Simulation summary

Compound & Case & Theory & Remark & log10 of the rate constant from the adsorbed state in s⁻¹ at 250 °C \\
\hline
β-Si3N4(0001) surface terminated with 6.0 OH nm⁻² and 6.0 NH nm⁻² & reaction [C4H12NSi]* + Ru(tmm)(CO)3 → [C4H12NSi]Ru(tmm)(CO)2* + CO (Ru(tmm)(CO)3 = tricarbonyl(trimethylenemethane)ruthenium) at a full inhibitor layer of bis(dimethylamino)dimethylsilane (bound by SiMe2(NMe2)2 + H* → SiC4H12N* + C2H7N; 2.0 per nm²), less one molecule per cell,, surface cell area 1.50 nm², p = 10 Pa & transition-state theory on rev-vdW-DF2//r2SCAN+rVV10 & not checked against measurements; an unconfirmed saddle; the slab has a lower form; with estimated vibrations & -10.1 \\
clean Ru(0001) surface & reaction HfCp(NMe2)3 → Hf(C5H5)(NMe2)2* + NMe2* (HfCp(NMe2)3 = (cyclopentadienyl)tris(dimethylamido)hafnium) at a full inhibitor layer of trimethylamine (bound by NMe3 → C3H8N* + ½ H2; 3.2 per nm²), surface cell area 1.57 nm², p = 10 Pa & transition-state theory on rev-vdW-DF2//r2SCAN+rVV10 & not checked against measurements; from a constrained structure, not a true saddle; the inhibitors move aside, over an unknown barrier; with estimated vibrations & -16.2 \\